Relaxed structures from a DFT study of these cases:
- an O vacancy with added H near the interface of amorphous Al2O3 on amorphous SiO2
- an O vacancy near the interface of amorphous Al2O3 on amorphous SiO2

They can include metastable forms and reference structures, such as a clean host or a free molecule. Learned potentials proposed many of the starting structures, and made any amorphous part.

A periodic cell (Al52HO147Si35, net moment 1 μB), relaxed in r2SCAN:
235
Lattice="11 0 0 0 11 0 0 0 24.3453" pbc="T T T"
Al 2.425 8.448 0.036
Al 5.402 1.014 0.135
Al 2.54 2.918 0.106
O 2.91 6.375 0.183
O 1.077 1.972 0.348
Si 7.19 7.451 0.271
Si 8.941 5.178 0.41
O 4.233 8.731 0.35
O 4.109 2.159 0.49
O 2.425 10.34 0.538
Al 6.04 4.848 0.581
Al 0.911 0.23 0.745
Al 10.551 2.83 0.835
O 7.691 4.369 1.129
O 9.477 1.556 1.178
O 6.124 6.57 1.188
Al 9.921 7.781 1.267
O 8.163 8.337 1.272
O 9.584 6.059 1.647
Al 3.858 10.065 1.569
O 5.2 0.198 1.736
O 2.681 3.723 1.716
O 1.933 8.051 1.7
Al 2.437 6.364 1.925
O 5.476 4.112 2.055
Al 4.205 2.962 2.161
O 10.949 3.569 2.387
O 0.651 10.863 2.491
Al 8.541 1.297 2.571
O 10.61 8.505 2.652
O 7.545 10.855 2.816
O 1.221 5.568 2.896
Al 5.485 6.797 2.928
Al 7.49 9.11 2.862
Al 1.324 9.203 2.938
Al 7.167 4.115 2.993
Al 10.356 5.171 2.99
O 5.892 8.469 2.989
O 7.113 2.286 3.102
Al 1.568 3.73 3.134
O 3.098 9.946 3.132
O 3.741 6.463 3.176
Al 5.973 0.866 3.279
O 4.45 1.983 3.604
O 8.795 4.402 3.679
O 1.672 2.043 3.843
Al 0.348 0.902 3.883
O 6.372 5.585 3.929
O 9.638 1.403 3.96
O 8.486 8.433 4.123
O 2.856 4.097 4.34
O 10.217 6.262 4.346
Al 10.314 7.992 4.39
O 1.068 8.612 4.614
Al 3.881 10.332 4.643
O 5.58 10.845 4.726
Al 3.086 5.771 4.773
Al 3.167 2.364 4.929
Al 9.487 2.368 5.438
Al 9.173 5.154 5.353
O 0.237 10.966 5.437
O 3.005 0.58 5.542
O 10.934 3.324 5.47
O 3.656 8.822 5.47
Al 6.262 5.884 5.754
Al 7.932 8.158 5.797
O 4.424 5.742 5.909
O 8.369 3.584 6.031
O 8.026 6.34 5.989
O 2.006 6.568 6.01
O 6.154 7.691 6.099
Al 2.044 8.367 6.109
O 9.885 8.336 6.215
O 7.945 9.966 6.246
Al 6.426 10.905 6.327
Al 9.705 10.42 6.426
Al 1.608 0.254 6.548
O 3.473 2.982 6.606
O 10.312 5.473 6.727
O 9.476 1.219 6.759
O 6.544 1.525 6.793
Al 4.678 8.294 6.787
O 6.14 4.498 6.975
Al 0.109 3.991 7.065
Al 7.147 3.067 7.166
Al 4.396 4.418 7.27
O 1.747 9.719 7.356
O 5.48 9.8 7.4
Al 9.974 6.928 7.596
O 1.274 1.547 7.686
O 1.645 4.38 7.742
Al 2.147 6.147 7.789
O 3.25 7.944 7.828
O 10.135 10.472 8.176
Al 10.532 1.329 8.306
Al 2.546 2.864 8.26
O 10.188 3.121 8.369
O 0.595 6.997 8.436
O 3.692 5.585 8.516
O 8.844 8.044 8.521
O 4.388 3.255 8.842
O 8.799 5.634 8.766
O 7.385 3.292 8.984
Al 2.639 9.33 8.967
Al 5.919 9.498 9.094
H 6.066 0.426 9.226
Al 8.984 9.637 9.151
Al 9.027 4.003 9.349
Al 7.84 6.909 9.4
O 6.274 7.777 9.531
O 4.318 9.608 9.744
Al 5.809 3.68 9.759
O 1.906 2.774 9.961
O 2.312 10.865 9.981
O 10.788 1.019 10.155
Al 0.744 6.938 10.218
Al 3.656 5.404 10.325
O 1.765 5.502 10.346
O 1.968 8.246 10.358
O 5.552 5.249 10.474
Al 6.59 1.003 10.624
O 8.27 1.233 10.764
Al 1.547 1.254 10.791
O 9.325 9.873 10.805
O 9.747 4.077 10.937
Si 9.601 0.413 11.147
O 7.802 6.706 11.139
O 10.326 7.27 11.118
Al 3.773 10.571 11.143
O 5.862 2.562 11.154
Al 5.887 6.924 11.218
O 4.03 6.951 11.222
Al 1.475 3.946 11.32
O 5.625 10.966 11.718
O 3.303 4.151 11.761
Si 2.876 7.988 11.755
O 3.055 0.966 12.031
Si 9.096 7.065 12.122
O 0.882 2.297 12.2
O 3.429 9.342 12.321
O 7.561 4.063 12.361
Si 9.172 4.281 12.435
O 10.049 0.607 12.68
Si 6.377 3.07 12.669
O 0.842 4.798 12.73
O 1.874 7.234 12.747
O 6.053 7.759 12.75
O 9.324 5.761 13.041
O 8.626 8.243 13.12
Si 5.991 0.229 13.335
Si 10.715 1.958 13.312
O 6.791 1.656 13.351
O 9.668 3.153 13.447
Si 3.641 4.013 13.367
O 5.257 3.897 13.468
Si 1.549 5.904 13.627
Si 3.179 1.066 13.662
Si 7.12 8.425 13.741
O 6.885 10.044 13.884
O 3.064 2.643 14.02
O 4.615 0.469 14.112
O 2.993 5.278 14.141
O 2.098 0.18 14.449
O 0.081 1.66 14.845
O 0.595 6.413 14.8
O 7.058 7.832 15.241
Si 1.047 0.619 15.602
Si 10.939 6.549 16.246
O 0.271 10.36 16.2
O 9.766 5.456 16.491
O 10.296 8.018 16.487
O 1.821 1.364 16.782
Si 6.856 7.909 16.84
O 5.377 7.354 17.198
O 1.125 6.327 17.306
Si 10.673 9.355 17.311
O 7.081 9.483 17.299
O 8.141 1.241 17.616
O 7.772 6.788 17.567
O 1.724 3.785 17.66
Si 8.808 5.576 17.802
O 3.182 8.361 17.913
O 8.153 4.077 18.007
Si 1.873 2.254 18.107
O 9.434 10.028 18.076
Si 7.954 10.643 18.089
Si 1.86 5.275 18.262
O 3.417 5.732 18.271
Si 4.213 7.158 18.273
O 0.69 8.988 18.498
Si 7.993 2.568 18.615
O 3.306 2.022 18.829
O 9.728 6.133 19.025
Si 2.199 9.018 19.009
O 0.749 1.751 19.188
O 2.617 10.539 19.247
O 6.508 2.326 19.252
O 7.278 10.807 19.564
O 1.101 5.249 19.703
O 4.744 7.309 19.814
Si 3.329 0.813 19.911
O 9.053 2.458 19.86
O 4.828 0.432 20.239
Si 6.328 0.987 20.172
Si 10.671 5.769 20.299
O 2.37 8.141 20.359
Si 0.802 1.429 20.796
O 9.716 4.732 21.08
Si 3.711 7.547 21.054
O 2.387 1.26 21.175
Si 9.591 3.16 21.236
O 10.973 0.137 21.271
O 0.028 6.837 21.421
O 0.093 2.647 21.576
O 6.638 1.377 21.678
O 3.417 6.215 21.902
O 4.374 8.639 22.041
O 9.956 8.986 22.122
O 8.591 2.849 22.459
Si 10.126 10.528 22.532
Si 0.058 7.9 22.625
O 8.686 0.23 22.715
Si 7.741 1.526 22.834
O 1.57 8.396 22.906
O 2.54 4.088 23.221
Si 3.467 5.393 23.294
Si 5.107 9.17 23.348
O 5.169 10.743 23.362
O 6.529 8.406 23.534
O 5.002 4.949 23.597
O 8.058 6.27 23.883
O 10.857 10.542 23.953
O 10.56 7.41 24.083
O 6.928 1.746 24.206
O 10.049 4.201 24.208

A periodic cell (Al52HO147Si35, charge +3), relaxed in r2SCAN:
235
Lattice="11 0 0 0 11 0 0 0 24.3453" pbc="T T T"
Al 5.406 1.05 0.039
Al 2.472 2.842 0.066
Si 7.047 7.447 0.22
O 3.904 8.953 0.225
O 0.937 2.006 0.31
O 3.044 6.138 0.29
O 4.089 2.148 0.427
Si 8.856 5.236 0.382
Al 5.971 4.818 0.566
O 2.108 10.587 0.741
Al 10.51 2.901 0.865
Al 0.431 0.413 1.018
Al 9.857 7.855 1.085
O 7.64 4.404 1.151
O 6.021 6.553 1.173
O 8.066 8.333 1.18
O 9.683 1.43 1.332
Al 3.68 10.24 1.517
O 9.517 6.125 1.614
O 1.777 8.133 1.571
O 5.124 0.239 1.675
O 2.616 3.541 1.743
Al 2.39 6.483 1.839
Al 4.181 2.883 2.106
O 5.417 4.093 2.074
O 10.883 3.576 2.466
O 10.481 8.584 2.518
Al 8.525 1.196 2.605
O 7.468 10.794 2.733
O 0.474 0.005 2.782
O 1.23 5.573 2.833
Al 7.444 9.051 2.78
Al 1.199 9.345 2.824
Al 7.118 4.088 2.939
Al 10.358 5.232 2.891
Al 5.426 6.794 2.883
O 7.091 2.249 3.004
O 5.851 8.447 3.033
Al 1.562 3.718 3.123
O 3.039 9.957 3.127
Al 5.938 0.846 3.18
O 3.675 6.535 3.16
O 4.4 1.965 3.627
O 8.714 4.392 3.713
O 6.341 5.614 3.94
O 1.62 2.076 3.96
O 8.417 8.312 4.051
Al 0.162 1.095 4.244
O 9.346 1.181 4.156
Al 10.227 8.001 4.219
O 10.199 6.261 4.295
O 0.967 8.598 4.44
O 2.784 4.101 4.451
Al 3.851 10.365 4.597
Al 3.077 5.79 4.681
O 5.561 10.858 4.674
Al 3.118 2.353 4.958
Al 9.147 5.159 5.251
O 3.612 8.852 5.534
O 2.98 0.548 5.622
O 0.16 10.796 5.615
Al 9.043 1.904 5.737
O 10.775 2.493 5.664
Al 6.182 5.917 5.716
Al 7.935 8.14 5.737
Al 1.926 8.308 5.83
O 4.372 5.8 5.875
O 1.918 6.566 5.889
O 8.081 6.308 6.118
O 8.03 9.904 6.104
Al 6.649 10.981 6.084
O 7.103 1.667 6.221
O 6.181 7.704 6.167
O 9.851 8.219 6.206
O 8.667 3.625 6.327
Al 1.59 0.054 6.568
O 10.477 5.335 6.594
Al 4.822 8.609 6.746
Al 9.756 10.089 6.651
O 3.476 2.947 6.83
O 6.041 4.492 6.9
Al 10.65 3.603 6.98
O 9.358 0.816 7.141
Al 7.151 3.188 7.113
Al 4.235 4.591 7.277
O 1.755 9.402 7.29
O 5.735 10.086 7.284
Al 1.414 5.747 7.392
Al 9.66 6.699 7.477
O 1.253 4.01 7.611
O 1.25 1.193 7.85
Al 2.231 2.676 8.162
O 3.074 5.744 8.201
O 0.322 6.865 8.368
O 4.066 8.739 8.409
Al 10.515 1.04 8.455
O 10.107 2.843 8.536
O 8.703 7.924 8.54
O 10.348 10.057 8.457
O 8.791 5.508 8.721
O 7.315 3.214 8.912
Al 2.477 9.32 8.916
Al 5.562 9.575 8.959
O 4.431 3.983 9.137
Al 8.981 3.874 9.372
Al 7.641 6.738 9.376
Al 9.692 8.908 9.576
O 6.34 8.21 9.706
O 5.305 0.127 9.756
Al 6.01 3.981 9.841
Al 3.376 5.236 9.947
O 1.989 2.631 9.961
O 2.552 10.768 9.969
O 6.314 5.668 10.068
Al 0.729 6.789 10.066
O 1.997 8.069 10.141
O 10.832 0.808 10.28
O 1.578 5.299 10.289
O 8.165 1.146 10.5
Al 6.455 1.105 10.725
Al 1.637 1.137 10.858
O 4.109 6.65 10.943
O 10.374 7.654 10.886
O 9.569 4.034 10.994
O 9.169 9.896 11.021
O 7.963 7.007 11.096
Al 4.066 10.758 11.144
Si 9.482 0.537 11.161
O 6.059 2.806 11.239
Al 5.948 7.173 11.163
Al 1.512 3.834 11.396
Si 3.038 7.803 11.453
O 3.922 9.103 11.615
O 3.304 4.106 11.729
H 8.934 9.451 11.933
O 5.703 0.192 12.043
O 3.045 0.821 12.144
Si 9.195 7.245 12.061
O 0.856 2.242 12.198
Si 9.215 4.419 12.52
O 2.035 7.265 12.574
O 9.754 0.839 12.695
O 7.601 4.33 12.69
O 0.909 4.833 12.716
Si 6.461 3.24 12.846
O 6.141 7.874 12.751
O 9.574 5.958 12.89
O 8.723 8.482 13.034
Si 3.631 4.059 13.347
Si 10.679 2.035 13.364
O 9.803 3.354 13.546
O 5.234 3.997 13.511
Si 6.088 0.415 13.622
O 6.884 1.848 13.563
Si 1.615 5.987 13.573
Si 3.205 1.093 13.795
Si 7.165 8.538 13.794
O 3.037 2.685 13.987
O 6.969 10.153 14.039
O 3.033 5.355 14.098
O 4.66 0.6 14.322
O 2.129 0.179 14.532
O 0.646 6.593 14.674
O 0.067 1.594 14.83
O 7.182 7.804 15.199
Si 1.01 0.57 15.662
O 0.214 10.283 16.134
Si 10.987 6.522 16.162
O 9.817 5.404 16.301
O 10.304 7.952 16.481
Si 6.936 7.842 16.829
O 1.708 1.308 16.871
O 1.201 6.209 17.148
O 5.446 7.33 17.166
Si 10.702 9.282 17.309
O 7.184 9.411 17.256
O 7.827 6.664 17.464
O 8.219 1.153 17.591
Si 8.875 5.454 17.648
O 1.726 3.709 17.736
O 8.225 3.959 17.844
O 3.287 8.369 17.923
O 9.502 9.948 18.129
Si 8.024 10.569 18.092
Si 1.85 2.184 18.214
Si 1.925 5.24 18.21
O 3.477 5.701 18.162
Si 4.279 7.122 18.255
O 0.784 8.925 18.42
Si 8.06 2.499 18.566
O 3.315 1.925 18.843
O 9.813 5.986 18.855
Si 2.26 8.958 19.023
O 6.585 2.256 19.223
O 0.776 1.656 19.33
O 2.62 10.464 19.4
O 7.314 10.727 19.54
O 1.198 5.336 19.66
O 9.119 2.472 19.813
O 4.777 7.205 19.811
Si 3.369 0.762 19.976
Si 6.385 0.922 20.147
O 4.882 0.392 20.238
Si 10.722 5.779 20.182
O 2.368 7.986 20.306
Si 0.875 1.384 20.955
O 9.847 4.741 21.039
Si 3.719 7.465 21.034
Si 9.623 3.181 21.197
O 10.912 6.99 21.198
O 2.482 1.28 21.26
O 0.188 0.075 21.603
O 0.065 2.592 21.648
O 6.737 1.26 21.657
O 4.289 8.686 21.933
O 3.44 6.195 21.965
O 9.797 9.031 22.189
O 8.525 2.974 22.369
Si 10.924 7.893 22.512
Si 10.148 10.503 22.719
Si 7.776 1.614 22.811
O 1.409 8.465 22.836
O 8.856 0.431 22.884
O 2.523 4.013 23.186
Si 3.491 5.292 23.309
Si 4.923 9.23 23.276
O 5.1 10.797 23.279
O 5.037 4.801 23.52
O 6.296 8.41 23.571
O 7.923 6.267 23.845
O 10.451 7.26 23.936
O 6.945 1.796 24.188
O 9.946 4.208 24.239
O 10.721 10.27 24.239
Al 2.059 8.927 24.328

A periodic cell (Al52HO147Si35, charge +3), relaxed in r2SCAN:
235
Lattice="11 0 0 0 11 0 0 0 24.3453" pbc="T T T"
Al 5.421 1.038 0.046
Al 2.49 2.834 0.077
Si 7.059 7.433 0.225
O 3.928 8.936 0.242
O 0.959 1.994 0.317
O 3.064 6.134 0.31
O 4.103 2.134 0.435
Si 8.876 5.226 0.387
Al 5.996 4.809 0.573
O 2.109 10.551 0.742
Al 10.531 2.893 0.868
Al 0.442 0.399 1.007
Al 9.865 7.85 1.092
O 7.663 4.393 1.159
O 6.039 6.543 1.188
O 8.074 8.324 1.185
O 9.696 1.427 1.327
Al 3.692 10.235 1.516
O 9.537 6.117 1.619
O 1.8 8.109 1.589
O 5.138 0.229 1.684
O 2.641 3.535 1.754
Al 2.415 6.463 1.865
Al 4.205 2.875 2.111
O 5.441 4.085 2.082
O 10.906 3.557 2.475
O 10.499 8.586 2.516
Al 8.543 1.188 2.6
O 7.484 10.788 2.729
O 0.491 0 2.773
O 1.248 5.552 2.842
Al 7.455 9.045 2.784
Al 1.221 9.341 2.819
Al 7.142 4.081 2.947
Al 10.382 5.22 2.892
Al 5.45 6.78 2.901
O 7.115 2.242 3.016
O 5.866 8.437 3.05
Al 1.585 3.705 3.134
O 3.058 9.955 3.128
Al 5.963 0.839 3.183
O 3.701 6.513 3.188
O 4.432 1.958 3.632
O 8.741 4.387 3.716
O 1.657 2.058 3.959
O 6.363 5.6 3.962
O 8.434 8.313 4.052
Al 0.188 1.092 4.227
O 9.367 1.172 4.152
Al 10.248 8.001 4.216
O 10.222 6.262 4.287
O 0.996 8.587 4.435
O 2.805 4.083 4.469
Al 3.888 10.353 4.59
Al 3.125 5.763 4.713
O 5.595 10.854 4.683
Al 3.154 2.338 4.961
Al 9.169 5.172 5.247
O 3.652 8.842 5.527
O 3.025 0.539 5.619
O 10.803 2.498 5.639
O 0.191 10.806 5.6
Al 9.075 1.912 5.722
Al 6.222 5.917 5.744
Al 7.954 8.147 5.741
Al 1.965 8.296 5.817
O 4.42 5.75 5.904
O 1.973 6.557 5.914
O 8.098 6.313 6.106
O 8.058 9.912 6.104
Al 6.673 10.984 6.099
O 6.199 7.71 6.184
O 9.884 8.222 6.18
O 7.119 1.673 6.251
O 8.697 3.628 6.316
Al 1.628 0.039 6.549
O 10.491 5.344 6.591
Al 9.792 10.093 6.629
Al 4.847 8.627 6.759
O 3.534 2.936 6.855
Al 10.703 3.617 6.943
O 6.107 4.508 6.99
O 9.38 0.832 7.134
Al 7.208 3.191 7.124
Al 4.29 4.572 7.326
O 1.789 9.392 7.266
O 5.763 10.102 7.313
Al 1.479 5.754 7.431
Al 9.711 6.74 7.465
O 1.298 4.011 7.585
O 1.302 1.193 7.824
Al 2.266 2.676 8.158
O 3.123 5.709 8.246
Al 10.582 1.03 8.409
O 0.362 6.864 8.37
O 4.063 8.757 8.405
O 10.439 10.056 8.384
O 10.155 2.864 8.511
O 8.717 7.968 8.484
O 8.833 5.582 8.716
Al 2.461 9.304 8.914
O 7.454 3.197 8.959
Al 5.551 9.575 8.98
O 4.5 3.966 9.177
Al 9.127 3.997 9.342
Al 7.665 6.813 9.378
Al 9.679 8.977 9.539
H 8.027 1.965 9.707
O 6.321 8.197 9.688
O 5.231 0.105 9.806
Al 6.086 4.001 9.861
O 1.99 2.624 9.955
Al 3.397 5.199 10.002
O 2.499 10.738 10
O 6.391 5.675 10.087
Al 0.722 6.812 10.091
O 2.036 8.038 10.132
O 10.793 0.828 10.234
O 8.056 1.171 10.342
O 1.565 5.299 10.299
Al 6.32 1.058 10.816
O 8.991 9.934 10.807
Al 1.608 1.135 10.856
O 10.389 7.748 10.861
O 9.616 4.022 10.986
O 4.142 6.625 10.973
Si 9.441 0.424 11.068
O 7.977 7.106 11.094
O 6.091 2.792 11.241
Al 6.005 7.19 11.199
Al 3.992 10.712 11.188
Al 1.492 3.826 11.396
Si 3.046 7.761 11.461
O 3.301 4.104 11.714
O 3.896 9.074 11.667
O 5.658 0.14 12.115
Si 9.203 7.399 12.07
O 3.027 0.835 12.157
O 0.81 2.215 12.174
Si 9.247 4.48 12.499
O 1.999 7.231 12.55
O 9.577 0.937 12.557
O 7.624 4.342 12.658
O 0.927 4.788 12.749
O 9.628 6.019 12.769
O 6.148 7.905 12.776
Si 6.487 3.253 12.859
O 8.73 8.442 13.194
Si 10.584 2.024 13.295
Si 3.634 4.077 13.336
O 9.808 3.398 13.535
O 5.241 4.008 13.486
O 6.872 1.844 13.561
Si 1.607 5.974 13.582
Si 6.071 0.407 13.69
Si 3.186 1.12 13.812
Si 7.192 8.542 13.834
O 3.02 2.715 13.977
O 3.052 5.379 14.084
O 6.943 10.159 14.126
O 4.638 0.65 14.365
O 2.106 0.206 14.536
O 10.927 1.455 14.727
O 0.64 6.572 14.689
O 7.116 7.802 15.241
Si 0.933 0.552 15.623
O 0.231 10.234 16.142
Si 10.969 6.514 16.173
O 9.798 5.396 16.313
O 10.276 7.936 16.498
O 1.558 1.382 16.81
Si 6.905 7.842 16.858
O 1.182 6.216 17.167
O 5.42 7.321 17.201
Si 10.682 9.264 17.324
O 7.153 9.409 17.305
O 7.806 6.667 17.491
O 8.193 1.157 17.602
O 1.698 3.722 17.747
Si 8.854 5.457 17.659
O 8.203 3.962 17.849
O 3.255 8.357 17.947
O 9.487 9.961 18.125
Si 8.004 10.573 18.112
Si 1.79 2.185 18.183
Si 1.903 5.244 18.229
O 3.456 5.695 18.191
Si 4.255 7.116 18.281
O 0.746 8.898 18.453
Si 8.037 2.505 18.573
O 3.268 1.873 18.758
O 9.798 5.981 18.865
Si 2.226 8.939 19.046
O 6.561 2.271 19.229
O 0.738 1.657 19.317
O 2.581 10.446 19.423
O 7.311 10.75 19.57
O 1.179 5.332 19.681
O 9.094 2.481 19.822
O 4.761 7.203 19.834
Si 3.341 0.761 19.94
O 4.857 0.407 20.214
Si 6.361 0.94 20.155
Si 10.702 5.779 20.194
O 2.349 7.973 20.333
Si 0.86 1.398 20.942
O 9.82 4.75 21.056
Si 3.706 7.462 21.053
O 2.473 1.317 21.221
Si 9.604 3.188 21.203
O 10.904 6.988 21.208
O 0.193 0.085 21.604
O 0.051 2.602 21.642
O 6.69 1.294 21.671
O 4.279 8.684 21.95
O 3.442 6.192 21.989
O 9.803 9.034 22.181
O 8.515 2.978 22.383
Si 10.923 7.895 22.517
Si 10.14 10.51 22.707
O 8.833 0.423 22.84
Si 7.763 1.615 22.807
O 1.411 8.454 22.854
O 2.534 4.009 23.204
Si 3.505 5.285 23.327
Si 4.937 9.215 23.285
O 5.117 10.781 23.293
O 5.05 4.792 23.534
O 6.307 8.387 23.568
O 7.931 6.25 23.853
O 10.443 7.261 23.938
O 6.958 1.785 24.203
O 9.971 4.202 24.245
O 10.7 10.284 24.23
Al 2.091 8.882 24.34

A periodic cell (Al52HO147Si35, charge +3), relaxed in r2SCAN:
235
Lattice="11 0 0 0 11 0 0 0 24.3453" pbc="T T T"
Al 5.398 1.044 0.034
Al 2.466 2.835 0.065
Si 7.048 7.427 0.213
O 3.912 8.948 0.235
O 0.94 1.989 0.321
O 3.044 6.146 0.286
O 4.069 2.123 0.425
Si 8.874 5.232 0.382
Al 5.993 4.794 0.55
O 2.088 10.555 0.739
Al 10.519 2.893 0.878
Al 0.425 0.399 1.029
O 7.661 4.394 1.149
Al 9.856 7.865 1.08
O 6.029 6.532 1.171
O 8.06 8.324 1.173
O 9.687 1.431 1.352
Al 3.671 10.24 1.51
O 9.53 6.127 1.613
O 1.783 8.109 1.577
O 5.124 0.226 1.666
O 2.624 3.542 1.742
Al 2.402 6.464 1.845
Al 4.185 2.874 2.097
O 5.437 4.065 2.055
O 10.901 3.561 2.478
O 10.488 8.577 2.518
Al 8.539 1.179 2.625
O 7.479 10.777 2.733
O 1.246 5.558 2.841
Al 7.449 9.03 2.78
Al 1.206 9.33 2.82
O 0.482 10.992 2.791
Al 7.133 4.071 2.932
Al 10.373 5.221 2.883
Al 5.439 6.769 2.881
O 7.107 2.232 3.02
O 5.861 8.421 3.044
Al 1.577 3.706 3.131
O 3.042 9.947 3.12
Al 5.944 0.837 3.156
O 3.69 6.511 3.162
O 4.413 1.955 3.616
O 8.73 4.376 3.701
O 6.345 5.583 3.938
O 1.642 2.058 3.961
O 8.427 8.277 4.04
O 9.362 1.147 4.177
Al 10.242 7.974 4.213
Al 0.188 1.074 4.253
O 10.22 6.236 4.294
O 0.984 8.572 4.434
O 2.803 4.083 4.461
Al 3.867 10.339 4.585
O 5.574 10.837 4.633
Al 3.093 5.773 4.684
Al 3.14 2.332 4.956
Al 9.173 5.126 5.243
O 3.63 8.816 5.511
O 3.014 0.524 5.622
O 0.204 10.769 5.618
O 10.809 2.456 5.678
Al 6.206 5.889 5.716
Al 7.968 8.096 5.733
Al 9.083 1.867 5.758
Al 1.94 8.284 5.826
O 4.39 5.792 5.882
O 1.934 6.544 5.892
Al 6.691 10.937 6.003
O 8.094 6.264 6.1
O 8.065 9.866 6.087
O 6.21 7.676 6.18
O 9.877 8.179 6.182
O 7.091 1.621 6.263
O 8.683 3.583 6.307
Al 1.628 0.026 6.579
O 10.495 5.296 6.588
Al 9.797 10.051 6.637
Al 4.832 8.567 6.724
O 3.501 2.92 6.836
O 6.051 4.466 6.907
Al 10.685 3.57 6.991
O 9.376 0.774 7.148
Al 7.173 3.169 7.098
O 5.739 10.071 7.202
Al 4.24 4.581 7.28
O 1.838 9.377 7.299
Al 1.434 5.731 7.403
Al 9.695 6.665 7.48
O 1.283 3.991 7.617
O 1.295 1.154 7.87
Al 2.251 2.655 8.172
O 3.086 5.743 8.21
O 0.346 6.839 8.365
O 4.163 8.751 8.431
O 10.431 10 8.385
H 5.776 0.757 8.486
Al 10.547 0.966 8.471
O 10.138 2.786 8.53
O 8.724 7.889 8.506
O 8.822 5.451 8.705
O 7.327 3.168 8.901
Al 2.56 9.297 8.926
Al 5.714 9.546 8.891
O 4.424 3.971 9.123
O 5.861 0.342 9.356
Al 9.023 3.815 9.383
Al 7.72 6.702 9.387
Al 9.656 8.953 9.556
Al 6.024 4.019 9.765
O 6.395 8.25 9.757
O 2.007 2.625 9.964
Al 3.367 5.218 9.962
O 6.321 5.698 9.979
O 2.744 10.774 9.966
Al 0.718 6.816 10.079
O 2.041 8.069 10.151
O 10.891 0.703 10.287
O 1.571 5.317 10.317
Al 6.629 1.255 10.715
O 8.328 1.38 10.705
O 8.988 9.93 10.802
Al 1.585 1.163 10.872
O 4.128 6.629 10.948
O 10.375 7.703 10.867
O 9.657 4.084 10.962
O 7.98 6.962 11.107
Si 9.507 0.388 11.195
O 6.033 2.89 11.176
Al 6.01 7.151 11.162
Al 1.478 3.849 11.411
Al 3.876 10.666 11.378
Si 3.03 7.73 11.494
O 3.288 4.101 11.738
O 5.584 0.216 11.773
O 3.86 9.037 11.814
Si 9.205 7.317 12.075
O 2.84 0.757 12.245
O 0.814 2.276 12.162
Si 9.243 4.442 12.479
O 7.61 4.364 12.619
O 1.974 7.19 12.557
O 9.904 0.669 12.724
Si 6.459 3.288 12.775
O 0.906 4.768 12.792
O 9.637 5.97 12.826
O 6.128 7.797 12.76
O 8.715 8.38 13.166
O 6.837 1.805 13.343
Si 10.656 1.996 13.333
Si 6.037 0.381 13.414
Si 3.63 4.066 13.352
O 9.711 3.277 13.47
O 5.239 3.995 13.502
Si 1.591 5.952 13.615
Si 7.173 8.507 13.761
O 6.916 10.144 13.821
Si 3.136 1.097 13.867
O 3.046 2.691 14.011
O 3.039 5.358 14.114
O 4.634 0.545 14.15
O 2.159 0.191 14.721
O 0.644 6.586 14.717
O 0.113 1.669 14.815
O 7.074 7.913 15.23
Si 0.943 0.624 15.731
Si 10.954 6.555 16.19
O 0.09 10.361 16.161
O 9.782 5.438 16.326
O 10.281 7.991 16.497
Si 6.882 7.9 16.85
O 1.586 1.348 16.973
O 1.151 6.257 17.202
O 5.405 7.358 17.197
Si 10.647 9.324 17.335
O 7.124 9.461 17.315
O 7.794 6.718 17.461
O 8.202 1.187 17.651
Si 8.825 5.495 17.661
O 1.69 3.755 17.783
O 8.175 3.998 17.862
O 3.267 8.432 17.961
Si 7.982 10.602 18.148
O 3.431 5.752 18.199
O 9.447 9.949 18.191
Si 1.787 2.238 18.29
Si 1.883 5.286 18.253
Si 4.242 7.168 18.283
O 0.762 8.992 18.422
Si 8.023 2.546 18.604
O 3.257 1.96 18.899
O 9.755 6.005 18.883
Si 2.224 9.002 19.056
O 6.543 2.3 19.251
O 0.724 1.727 19.421
O 2.57 10.498 19.487
O 7.275 10.776 19.598
O 1.151 5.369 19.702
O 4.752 7.237 19.835
O 9.073 2.545 19.861
Si 3.321 0.805 20.039
Si 6.341 0.974 20.186
Si 10.673 5.822 20.203
O 4.839 0.443 20.287
O 2.33 7.998 20.318
Si 0.836 1.436 21.036
Si 3.683 7.479 21.046
O 9.823 4.799 21.101
Si 9.582 3.24 21.249
O 10.861 7.066 21.178
O 2.447 1.334 21.329
O 0.168 0.112 21.674
O 6.69 1.335 21.694
O 0.006 2.629 21.731
O 3.42 6.199 21.97
O 4.245 8.697 21.954
O 9.749 9.071 22.215
O 8.474 3.044 22.417
Si 10.885 7.934 22.513
Si 7.743 1.67 22.84
O 1.374 8.492 22.845
Si 10.101 10.536 22.76
O 8.822 0.487 22.9
O 2.516 4.013 23.193
Si 3.487 5.29 23.309
Si 4.927 9.217 23.28
O 5.132 10.78 23.282
O 5.032 4.795 23.519
O 6.288 8.373 23.554
O 7.925 6.247 23.841
O 10.425 7.265 23.924
O 6.918 1.833 24.225
O 9.978 4.21 24.256
Al 2.075 8.888 24.331
O 10.653 10.272 24.282
